Calculated properties

GGA-PBEsol gives PtNi3Al4 (I4/mmm) an atomic volume of 12.4 Å³ per atom.

MACE-MPA-0 (machine-learned potential) predicts that YMnGe (P4/nmm) has a Hill shear modulus of 41.23 GPa, a Hill-averaged Young's modulus of 103.3 GPa, a C11 of 117.5 GPa, a C12 of 56.56 GPa, a C13 of 48.08 GPa and a C33 of 93.47 GPa.